Calculated properties

GGA-PBEsol predicts that neutral antisite Ni on the Mg sublattice (NiMg) (site 1 of 3) in Mg5Ni3O8 (R-3m) (32-atom supercell) (remark: doubtful: two programs disagree under PBEsol) has a total magnetization of the cell of 14 μB.